First-principles data

[r2SCAN+rVV10 with HSE06 band edges] La₂Zr₂O₇(110) (Fd3̄m) on top of LiI(110) (Fm3̄m): VBM of La₂Zr₂O₇ relative to LiI = -1.35 eV, CBM of La₂Zr₂O₇ relative to LiI = -0.762 eV
[r2SCAN+rVV10 with HSE06 band edges] Fm-3m CeO2(110) on Fd-3m Ge(110), fit 2: VBM of CeO₂ relative to Ge = -2.75 eV, CBM of CeO₂ relative to Ge = 0.0561 eV
[r2SCAN+rVV10 with HSE06 band edges] P-3m1 Ho2O2Se(0001) on P63mc BeO(11-20) (remark: 4f levels left out): VBM of Ho₂O₂Se relative to BeO = 2.74 eV, CBM of Ho₂O₂Se relative to BeO = -3.89 eV
[r2SCAN+rVV10 with HSE06 band edges] HfO₂(101̄) (P2₁/c) on top of ScAlN₂(110) (Pmc2₁) [wurtzite (10-10)]: VBM of HfO₂ relative to ScAlN₂ = -1.39 eV, CBM of HfO₂ relative to ScAlN₂ = 0.0662 eV